Calculated properties

| Crystal | Space group | Case | Theory | Remark | Result |
|---|---|---|---|---|---|
| AgBa6N | R-3 | neutral Ba monovacancy, 32-atom cell | DFT-PBEsol | - | density of states within about 0.4 eV of the Fermi energy 1.157 states/eV per atom |
| Zn3SSeTe | Imm2 | (100) surface, 8.1 Å film | DFT-r2SCAN | - | theoretical electronic band gap 2.01 eV |
| WGe2 | I4/mmm | (101) surface, 9.2 Å film | DFT (LDA) | doubtful: it includes the strain energy of another functional's geometry | surface formation energy 1.84 J/m^2 |
| Co5BSi2 | I4/mcm | - | DFT-r2SCAN | - | volume per atom 9.9 Å^3/atom |